Neutral V_Ge (site 4 of 4) in Ge2Si [#4] (supercell size: 24 atoms, chemical potential limit: Si-rich) was studied in r2SCAN, where its defect formation energy equals 2.94 eV.
Within r2SCAN+D3(BJ), NbW2ReSe8 [#44] is found to have a cell parameter a of 3.312 Å, a b lattice parameter of 26.15 Å and a cell parameter along the c axis of 5.733 Å.
Mg_Cd in Na2CdGe2S6 [#9] (1 out of 4) was studied in r2SCAN, where its cell parameter a equals 7.336 Å, its b lattice parameter equals 12.65 Å, its cell parameter along the c axis equals 11.64 Å, its mean dopant-site bond length (CN = 4) equals 2.453 Å and its relative change in volume per atom equals -0.489 %.
Within HSE06, neutral Xe_i in Sr2Cu4GaSn3 [#115] (30-atom cell, chemical potentials of the pure elements) (remark: doubtful: it includes the strain energy of another functional's geometry) is found to have a defect formation energy of 5.19 eV.
Mo6Ag [#69] was studied in r2SCAN+SOC, where its mean density of states in a window of roughly ±0.2 eV centred on EF equals 0.579 states/eV per atom.
ScTaO4 [#88] was studied in PBEsol, where its density equals 7.477 g cm⁻³, its mean nearest-neighbour distance equals 1.944 Å, its cell parameter a equals 4.982 Å, its cell parameter along the c axis equals 10.37 Å and its mean bond length at the Ta site for 4-fold coordination equals 1.904 Å.
InGa2AlO6 [#148] was studied in PBEsol+D3, where its calculated direct band gap equals 2.923 eV.
Al_In in In4Ga2As5Sb [#3] (1 out of 8) was studied in PET-MAD-S 1.6+D3(BJ) (machine-learned potential), where its substitution energy E_sub equals -0.35 eV.